First-principles data

According to r2SCAN+rVV10, AgMg2AlSe4 (space group I-42m) has a shear elastic modulus of 17.2 GPa, a Young's modulus E of 46.7 GPa, a Poisson coefficient of 0.36, a calculated density of 4.12 g/cm³, a modulus of hydrostatic compression of 55.4 GPa and a universal elastic anisotropy (A$_U$) of 1.1. According to r2SCAN, Sr$_3$Ca$_4$Au$_4$ (space group No. 71) has a Sr 4d partial density of states at the Fermi level per eV per Sr atom of 0.78, a Ca 3d partial density of states at the Fermi level per eV per Ca atom of 0.56 and an Au 5d partial density of states at the Fermi level per eV per Au atom of 0.037. According to r2SCAN, CaCu$_2$S$_2$ (space group No. 164) has a C11 of 150 GPa, a C12 of 52.0 GPa, a C13 of 48.8 GPa, a C33 of 152 GPa, a C44 of 26.1 GPa and a C14 of 7.5 GPa. According to r2SCAN+rVV10, La$_4$N$_2$Te$_3$ (space group No. 15) has a mean Bader atomic volume of lanthanum of 22.7 Å³, a mean Bader atomic volume of nitrogen of 17.5 Å³ and a mean Bader atomic volume of tellurium of 44.2 Å³. According to r2SCAN+U, CaCuW$_2$O$_8$ (space group No. 2) has a cell volume per atom of 12.6 Å^3/atom. According to r2SCAN+rVV10, Ag$_4$GeTe$_3$ (space group No. 9) has an EFG V$_{zz}$ (Ge) of -6.35 ×10²¹ V/m², a Ge-site field-gradient asymmetry parameter of 0.77, an absolute value of eQV_zz/h at the germanium nucleus of 30.1 MHz and a highest ν$_{NQR}$(Ge) of 4.76 MHz. According to r2SCAN, Zr$_4$Co$_3$ (space group No. 12) has a net magnetic moment μ of 0.00 μB per atom. According to r2SCAN, BaZnBe$_2$(BO$_3$)$_2$F$_2$ (space group No. 147) has a B/G ratio of 1.65, a longitudinal sound velocity of 6.66 km s⁻¹, a speed of sound (transverse waves) of 3.85 km s⁻¹, a Debye-averaged speed of sound of 4.27 km s⁻¹, a Θ$_D$ of 590 K and an amorphous limit of the lattice thermal conductivity of 1.7 W/(m·K). According to r2SCAN, the 193Ir Mössbauer spectrum of Sc3Ir7B2 (space group Cmmm) has an average isomer shift relative to Ir metal of 0.06 mm/s. According to r2SCAN, CaSF (space group No. 139) has a r2SCAN band gap before spin-orbit correction of 2.28 eV. According to r2SCAN, Nb5Fe (space group P4/mmm) has a d ln μ/d ln V of the magnetic moment μ of 2.58 and a modulus of hydrostatic compression of 168 GPa. At the r2SCAN level, Sc2Mg2Rh (space group I4/mmm) shows a ρ × λ (worst axis) of 25.4 ×10⁻¹⁶ Ω m². According to r2SCAN+U, NaCeMgCl$_6$ (space group No. 163) has a shortest Mg–Cl bond length of 2.52 angstrom, a shortest Ce–Cl bond length of 2.77 angstrom and a shortest Na–Cl bond length of 2.87 angstrom. At the r2SCAN with spin–orbit coupling level, HgSnSe (space group No. 160) shows an energy separation of the spin-split valence bands of 36 meV, a SOC-induced conduction-band spin splitting of 8 meV and a k-linear conduction-band spin-splitting coefficient of 0.28 eV Å. At the HSE06 level, CrSO4·3H2O (space group Cc) shows a max. abs. magnetic moment per Cr atom (within atomic spheres) of 3.17 Bohr magnetons. According to r2SCAN, YBi$_2$O$_4$Cl (space group No. 123) has a shear elastic modulus of 40.8 GPa, a Young's modulus E of 104 GPa, a Poisson coefficient of 0.28, a calculated density of 7.52 g/cm³, a modulus of hydrostatic compression of 69.5 GPa and a universal elastic anisotropy (A$_U$) of 2.0.